First-principles data

Ca2ZrTaO6 (space group Fm-3m) / PBEsol / volume 13.2 Å³ per atom
LiAl₂TaO₆ (space group R3̄) / BEEF-vdW / hole mass (harmonic mean over directions) 2.014 m_e
Lu₂CN₂O₂ (space group P6₃/mmc) / PBEsol (remark: doubtful: the cell is unstable against strain in DFT) / bulk modulus 138 GPa
FeIrCuZn (space group F-43m) / LDA / magnetic moment 0.76 μB per atom
In5Al3P4Sb4 (space group R3m), +1.6% biaxial strain in the (0001) plane / LDA / calculated band gap 0.00 eV
Ca₃ZnO (space group Pm3̄m) / MACE-MPA-0 (machine-learned potential) / lowest optical phonon at the zone centre (negative if imaginary) 70.73 cm⁻¹
NaTbO₂ (space group R3̄m) / MACE-MPA-0 (machine-learned potential) / elastic constant C44 33.87 GPa / Poisson's ratio (Hill average) 0.236 / longitudinal speed of sound in a polycrystal 4.947 km/s / transverse speed of sound in a polycrystal 2.907 km/s / elastic Debye temperature 393.9 K
Na2Mn3Cl8 (space group R-3m), spins up-up-down / B1WC / magnetic moment 0.38 μB per atom